amorphous InGaZnO4, O atom (neighbours Ga at 1.89 Å (which has 4 O), Ga at 1.90 Å (4 O), In at 2.28 Å (6 O)), defect-free, quenched sample 5; HSE06 ΔSCF on r2SCAN geometries (remark: not checked against measurements; a learned potential made the glass); core-level O 1s binding-energy shift (relative to its element's mean in the defect-free film) 0.22 eV
reaction RuCp2* + O* → Ru(cyclo[CCHCHCHCH])(Cp)* + OH* on Ru(0001) precovered with 5.0 O per nm², surface cell area 1.59 nm²; harmonic transition-state theory on r2SCAN+rVV10//rev-vdW-DF2 (remark: the same calculation in rev-vdW-DF2 missed its lab check on clean surfaces' barriers; only an estimate, as no saddle converged; may be too fast, as any rise to the separated fragments isn't counted); log10 of the forward rate constant in s⁻¹ (200 °C, per site at unit coverages) 4.5; log10 of the forward rate constant in s⁻¹ (300 °C, per site at unit coverages) 5.9; log10 of the forward rate constant in s⁻¹ (400 °C, per site at unit coverages) 6.9
amorphous Al2O3 with 7.2 OH per nm², reaction O-H* + SiPh(OMe)3 → O-SiPh(OMe)2* + MeOH (SiPh(OMe)3 = trimethoxy(phenyl)silane), 2.22 nm² cell, gas at 10 Pa; transition-state theory on ωB97M-V//r2SCAN+rVV10 (remark: r2SCAN+rVV10 missed its lab check on sticking probabilities; a higher saddle may lie on the way; a lower path may exist; an unconfirmed saddle; one patch of a glass that a learned potential made; the saddle may be that of another motion; the slab has a lower form; with estimated vibrations); Arrhenius activation energy of the reaction from the adsorbed state (250 °C) 0.40 eV; log10 of the rate constant of the reaction from the adsorbed state in s⁻¹ (250 °C) 9.2; log10 of the reverse rate constant in s⁻¹ (250 °C) 9.3; log10 of the reaction probability per collision (250 °C) 0.0
HfBr4 adsorbed on amorphous SiO2 with 4.1 F per nm², non-dissociative adsorption, θ = 0.69 nm⁻²; r2SCAN+rVV10 (remark: one small patch, and a learned potential made the glass; the surface is metastable, as it has a lower form); net Bader charge on the adsorbate 0.06 e; vacuum level shift on adsorption 0.02 eV
TiP (P6_3/mmc, #194); rev-vdW-DF2 (remark: not checked against measurements); harmonic free energy of formation at 200 °C (from solid Ti and black phosphorus) -1.220 eV/atom; harmonic free energy of formation at 300 °C (from solid Ti and black phosphorus) -1.214 eV/atom; harmonic free energy of formation at 400 °C (from solid Ti and black phosphorus) -1.207 eV/atom
Cl in place of one Cu atom 2.5 Å below the Cu(110) surface; rev-vdW-DF2 (remark: this method missed its lab check on pure metals); substitution energy (Cl taken from gaseous HCl minus ½ H2, Cu returned to solid Cu) 2.06 eV; segregation energy (from the like site 3.7 Å deep, negative if this site is favored) -0.09 eV
single hydrogen atom at an oxygen vacancy site in amorphous In-Ga-Zn oxide, cation ratio In:Ga:Zn = 10:1:1, defect charge +1, H bridging two In at 1.90 and 2.12 Å, H to nearest O 2.78 Å; r2SCAN (remark: a learned potential made the glass; this method's wavenumbers just missed their lab check); highest harmonic wavenumber of H 1229 cm-1; Bader charge of H -0.47 e
amorphous Si3N4 with 4.3×10¹⁴ cm⁻² NH2 and 4.3×10¹⁴ cm⁻² NH, reaction N-H* + ZrCl4 → N-ZrCl3* + HCl, 1.16 nm² supercell; ωB97M-V//r2SCAN+rVV10 (remark: r2SCAN+rVV10 missed its lab check on barriers; an unconfirmed saddle; its edge-sharing tetrahedra may be unusually reactive; one patch of a glass that a learned potential made; the slab has a lower form); activation barrier (from the adsorbed state) 1.33 eV; transition-state energy (relative to the separated reactants) -0.95 eV
the gas-phase dissociation InH3(OH2)⁺ (in loosely held pieces) → InH2(OH2) + H⁺; ωB97M-V//ωB97X-D3(BJ) (remark: not checked against measurements); dissociation energy at 0 K 7.73 eV
gaseous ZnMe2(PMe3); PBE0-D3(BJ); dipole moment 4.21 D; HOMO energy -6.36 eV; calculated HOMO-LUMO gap 5.96 eV; zero-point energy 482.4 kJ/mol; standard entropy at 298 K 498 J/(mol K); harmonic wavenumber of the strongest infrared band 700 cm-1
calcium–chromium neutral-atom pair in isolation, lowest-energy state found, μ > 0 for Cr(δ+) polarity; scalar-relativistic r2SCAN; dipole moment (0.5 Å apart) -2.65 D; dipole moment (0.6 Å apart) 1.59 D; dipole moment (0.7 Å apart) 2.13 D; dipole moment (0.8 Å apart) 1.49 D; dipole moment (0.9 Å apart) 0.91 D; dipole moment (1 Å apart) 1.03 D
adsorbate-free W (110) facet, O atom (in CO; bonded to C) of reacted Mo(CO)6 (split into C5MoO5 (on W) and CO (on W)), coverage 0.88 × 10¹⁴ cm⁻²; PBEsol ΔSCF on r2SCAN+rVV10 geometries (remark: not checked against measurements; other products may be lower); core-level O 1s binding-energy shift (relative to O bonded to C in gaseous hexacarbonylmolybdenum, after adding the adsorbate-free surface's work function) -3.82 eV
the gas-phase dissociative electron attachment e⁻ + ZnCl(NiPr2) → ZnCl + NiPr2⁻; ωB97M-V//ωB97X-D3(BJ) (remark: not checked against measurements); thermochemical threshold energy at 0 K 2.29 eV
SiO2 on Si0.75Ge0.25(001) strained to Si, O atom (bonded to 2 Si at 1.61 to 1.62 Å with an angle of 136°; 5.4 Å into the amorphous SiO2 from the interface) in a stack; PBEsol ΔSCF on HSE06 geometries (remark: atoms' shifts narrowly missed their lab check; one small model of the interface; the alloy is an ordered stand-in); core-level O 1s binding-energy shift (relative to the mean line inside the amorphous SiO2) -0.04 eV; initial-state part of the O 1s shift (relative to the mean line inside the amorphous SiO2) -0.04 eV; final-state (screening) part of the O 1s shift (relative to the mean line inside the amorphous SiO2) 0.00 eV
the antiphase boundary on (1 1 0) with displacement vector 1/2[1 -1 0] in L12 Al3Sc; r2SCAN (remark: not checked against measurements); antiphase boundary energy 0.633 J/m²
decomposition of surface-bound CN into carbon and N adatoms on Ir(111); RPBE//rev-vdW-DF2; activation barrier from the adsorbed reactant 1.68 eV
Y,Ta-codoped polar orthorhombic Hf0.5Zr0.5O2 (Pca2₁) with 3.12% Y and 3.12% Ta on the cation sites, relaxed lattice parameters and positions (zero stress), one Hf15Zr15YTaO64 SQS, no configurational averaging; PBEsol (remark: not checked against measurements); mean optical permittivity 5.33
non-crystalline In2O3, H atom (of a hydroxyl; nearest O at 0.972 and 2.46 Å; its O has In at 2.21 Å (which has 5 O), In at 2.22 Å (5 O), In at 2.28 Å (5 O)) at an O vacancy holding two H (charge +2; as one H on metal and a hydroxyl; the missing O was bonded to 4 In; nearest metals In at 2.1 Å, In at 2.5 Å, In at 2.8 Å, In at 2.9 Å and In at 3.5 Å); LAK on r2SCAN geometries (remark: such values missed their lab check, which had only other elements; a learned potential made the glass); quadrupole coupling C_Q of ²H 0.283 MHz; field-gradient asymmetry η 0.01
otherwise H-covered Si(001)-2×1 with rebonded SB steps, reaction GeH3* + H* → GeH2* + H2(g) (elimination from an adsorbed fragment; the group's H leaves with the other site's H, and its Ge atom bonds to that site) at two neighbouring rebonded atoms at a step's foot (Si-GeH3 and Si-H), 4.73 nm² cell; transition-state theory on RPBE//r2SCAN+rVV10 (remark: not checked against measurements); log10 of the rate constant of crossing the barrier in s⁻¹ (400 °C) -6.3; log10 of the rate constant of crossing the barrier in s⁻¹ (600 °C) -1.8; log10 of the rate constant of crossing the barrier in s⁻¹ (800 °C) 1.0; log10 of the rate constant of crossing the barrier in s⁻¹ (1000 °C) 2.9
a-HfO2 with an OH site density of 6.7 sites/nm², reaction [C2H3O2]* + Hf(OtBu)4 → OtBu* + [C2H3O2]Hf(OtBu)3* (Hf(OtBu)4 = tetrakis(tert-butoxo)hafnium) at a full inhibitor layer of acetic acid (bound by AcOH + OH* → C2H3O2* + H2O; 6.7 per nm²), less one molecule per cell,, 1.19 nm² supercell, gas pressure 10 Pa; transition-state theory on r2SCAN+rVV10 (remark: not checked against measurements; crowded by its periodic images; from a constrained structure, not a true saddle; one patch of a glass that a learned potential made; other bonds change too; the product can fall back, so it assumes a further step that takes 1 s; with estimated vibrations); log10 of the net rate per site in s⁻¹, ignoring competing reactions (150 °C) -13.6; log10 of the net rate per site in s⁻¹, ignoring competing reactions (250 °C) -12.2; log10 of the net rate per site in s⁻¹, ignoring competing reactions (350 °C) -12.7
CH3OH(ad) → CH2OH(ad) + H(ad) on Cp/Mo(110) (Cp precoverage 2.3 × 10¹⁴ cm⁻²), surface cell area 1.75 nm²; r2SCAN+rVV10//rev-vdW-DF2 (remark: the same calculation in rev-vdW-DF2 missed its lab check on clean surfaces' barriers; any barrier to entering the layer is left out); energy of the transition state relative to the gas-phase reactant -0.08 eV
NiSi2 (Fm-3m, #225), Si monovacancy; LAK + defect scattering theory (remark: not checked against measurements; the real crystal may never be dilute in its defects); residual resistivity in the dilute limit 15.6 μΩ cm per at.%
LiIr3 (Imm2, #44), r2SCAN-optimized geometry with lattice parameters a < c < b; LAK + Boltzmann transport with a constant mean free path (remark: the same calculation in r2SCAN missed its lab check); apparent carrier density from the size of the mean Hall coefficient at 295 K 4.34 ×10²² cm⁻³; Hall mobility at 295 K per nm of mean free path 1.83 cm²/(V s)
Sb-doped SiGe (F-43m, 3.7×10²⁰ cm⁻³, 1.56% of Si sites substituted), long-range-ordered alloy, regularly spaced neutral dopants, constrained to the pristine r2SCAN cell, no SO coupling; HSE06 on r2SCAN geometries (remark: not checked against measurements); shift of the valence band edge on doping (aligned at the host's cores) -0.020 eV; spectral weight kept by the valence band edge 100 %; share of the valence band edge on Sb 1.2 %; shift of the conduction band edge on doping (aligned at the host's cores) -0.042 eV; spectral weight kept by the conduction band edge 99 %; share of the conduction band edge on Sb 2.8 %
GaF3 in the amorphous phase, reaction Ga* + 3 F* + 3 HCl(g) → Ga vacancy + GaCl3(g) + 3 HF(g) at a top Ga atom (originally bonded to 5 F), 1.39 nm² surface cell; RPBE//r2SCAN+rVV10 (remark: r2SCAN+rVV10 missed its lab check on which materials etch; one site of one small amorphous model); overall reaction energy per atom removed 0.60 eV
bilayer of a-Al2O3 on top of a-InGa3Zn2O8, Ga atom (bonded to 1 H at 1.65 Å and 3 O at 1.79 to 1.89 Å; bonded to the added H; 0.6 Å into the amorphous InGa3Zn2O8 from the interface) at an O vacancy with added 2 H (charge +2; 0.9 Å into the amorphous InGa3Zn2O8 from the interface) in a stack; PBEsol ΔSCF on HSE06 geometries (remark: atoms' shifts narrowly missed their lab check; one small model of the interface; includes a wider rearrangement of the stack); core-level Ga 2p binding-energy shift (relative to the same atom without the defect) 0.51 eV; initial-state part of the Ga 2p shift (relative to the same atom without the defect) 0.73 eV; final-state (screening) part of the Ga 2p shift (relative to the same atom without the defect) -0.22 eV
amorphous multicomponent oxide with In, Ga and Zn cations in a mole ratio of 1:3:2, Ga atom (neighbours O at 1.83, 1.86, 1.87 and 1.89 Å; nearest metal Ga at 3.09 Å; 2.32 Å from the defect) at interstitial H (charge +1; as a hydroxyl; nearest metals Ga at 2.3 Å, Zn at 2.4 Å, Ga at 3.3 Å, Zn at 3.3 Å and Zn at 3.4 Å); LAK on r2SCAN geometries (remark: such values missed their lab check; a learned potential made the glass; the sign means little, as η is near 1); quadrupole coupling C_Q of ⁷¹Ga -14.1 MHz; field-gradient asymmetry η 0.96
unsupported 8-cation-layer (100) slab cleaved from ferroelectric o-Hf0.5Zr0.5O2 (Pca21), polar axis: c, ordering: alternate Hf/Zr planes, surface substitution: O → 2 F, count on each face: 2 per 26 Å² cell; r2SCAN+rVV10 (remark: not checked against measurements); surface stress along the cell's 5.04 Å edge (positive if tensile) 0.44 N/m; surface stress perpendicular to the cell's 5.04 Å edge (positive if tensile) -0.50 N/m; magnitude of the shear surface stress along the cell's 5.04 Å edge 0.76 N/m
WS2 (2H polytype, P63/mmc) containing 7.7×10²⁰ Cl atoms per cm³ on 2.08% of its S lattice sites, bulk layered material, ordered neutral dopants, lattice constants fixed at pristine r2SCAN+rVV10 values, SOC neglected; r2SCAN on r2SCAN+rVV10 geometries (remark: the same calculation in HSE06 missed its lab check; the sampled k-points may miss some valleys); optical effective mass (undoped host with as many electrons in jellium) 0.621 m_e; unscreened plasma energy (undoped host with as many electrons in jellium) 1.30 eV
Sr_Hf–V_O pair at the 180° (010) DW in polar o-phase HfO2 (Pca2_1), wall: locally Pbca with tetragonal pattern reversed and polar layers in register, charge: 0, defect positions: (0, 0, 0) and (0.25, -0.25, -0.25) in nonpolar parent cell, site: O (CN 3), wall area per complex: 53 Å², wall motion: O crosses cation plane; PBEsol on r2SCAN+rVV10 geometries (remark: not checked against measurements; the defect partly reverses its neighbours; the defect changes its form as the wall passes; a layer can be half reversed, so the wall's places are only nominal; the defect's form is only metastable; a lower path may be missing; a lower form on the path isn't counted; a well on the path isn't counted); barrier for the wall to step through the defect (easier direction) 0.876 eV; barrier for the wall to step through the defect (harder direction) 1.311 eV
BaRhIn2 (Cmcm), r2SCAN structure, axes a < c < b; LAK; product ρλ of resistivity and mean free path (constant mean free path, along a) 15.9 ×10⁻¹⁶ Ω m²; product ρλ of resistivity and mean free path (constant mean free path, along b) 33.5 ×10⁻¹⁶ Ω m²; product ρλ of resistivity and mean free path (constant mean free path, along c) 18.7 ×10⁻¹⁶ Ω m²; product ρλ of resistivity and mean free path (constant mean free path, from the conductivity's mean over directions) 20.5 ×10⁻¹⁶ Ω m²
electron attachment to an isolated CH3CO molecule with dissociation into neutral CO and the CH3⁻ anion, parent molecule: acetyl radical; B2GP-PLYP-D3(BJ)//ωB97X-D3(BJ) (remark: not checked against measurements); thermochemical threshold energy at 0 K 0.52 eV